DFT results

| formula | symmetry | case | functional | remark | result |
|---|---|---|---|---|---|
| CaF2-type NiSi₂ | - | Ti_Si, site fraction 1/16 | r2SCAN | - | density of states within about 0.4 eV of the Fermi level 0.277 states/eV per atom |
| Mg1 Rh6 W1 | P4/mmm | Al_Mg, site fraction 1/4 | r2SCAN+SOC | - | density of states within about 0.4 eV of the Fermi level 0.765 states/eV per atom |
| Pt2 Sc1 Zn1 | P6₃/mmc | Scᵢ⁰, calculated in a cell of 32 atoms | r2SCAN | - | density of states within about 0.4 eV of the Fermi level 0.381 states/eV per atom |
| Cu2 Ge1 S3 | Cm | - | PBEsol | doubtful: it relaxed to a cell whose proportions differ from the given one's by over 8% | density of states within about 0.4 eV of the Fermi level 0.138 states/eV per atom |
| MgV2O4 | I41/amd | Ru substituting for V, 1 in 8 | HSE06 | - | density of states within about 0.4 eV of the Fermi level 0.001 states/eV per atom; net spin moment of the cell 1 μB; largest spin moment on one atom 1.648 μB |
| Cs4O5At | I4 | - | HSEsol | doubtful: the average over energy may be far from the value at the Fermi level itself, and can even change the other way | density of states within about 0.4 eV of the Fermi level 0.269 states/eV per atom |
| VAu5 | P2/m | - | optPBE-vdW | - | density of states within about 0.4 eV of the Fermi level 0.770 states/eV per atom; spin polarisation near the Fermi level 45.78 %; largest spin moment on one atom 2.340 μB |
| Bi1 Cu2 La1 O2 Te2 | P4mm | Sn_Bi, site fraction 1/4 | PBEsol | - | density of states within about 0.4 eV of the Fermi level 0.185 states/eV per atom |